[hybrid DFT (HSE06)] Nb8V2Mo, (100)-oriented film, thickness: approx. 8 Å, indexing: ordered cell, substitution: Ta for outermost V: work function = 3.79 eV
[DFT (r2SCAN)] Nb4WCr3N4 (P4mm), neutral Cr vacancy (site 3 of 3), 48-atom cell, from the pure elements: energy of formation = 2.68 eV
[DFT (PBEsol)] Ca5Pd4Ag (P4/mmm), (110) surface, 9.9 Å thick layer: density of states within about 0.2 eV of the Fermi energy = 0.363 states/eV per atom
[DFT (PBEsol)] Sc5Ag4Al (P4/mmm), (110) surface, 4.8 Å thick layer: density of states within about 0.2 eV of the Fermi energy = 1.362 states/eV per atom
[hybrid DFT (HSE06)] Sr2AsCl (R-3m): calculated band gap = 2.05 eV
[PET-OMat-S (machine-learned potential)] Ti2VFe (P4/mmm), substitutional Ta on the vanadium site (Ta(V)), 1 of 8 replaced: energy of substitution = 0.10 eV
[DFT (r2SCAN)] Hf5Pt3 (P63/mcm), neutral Pt-site vacancy (V(Pt)), periodic cell with 32 atoms: density of states within about 0.4 eV of the Fermi energy = 0.791 states/eV per atom
[DFT (r2SCAN)] Co4NiCu2 (C2/m): density of states within about 0.4 eV of the Fermi energy = 0.791 states/eV per atom, spin polarisation of the electronic states near the Fermi level = -65.42 %, largest local magnetic moment (spin contribution) = 1.952 Bohr magnetons, mixing energy relative to Co5Cu2 and Ni5Cu2 in the C2/m structure = 5.467 meV per atom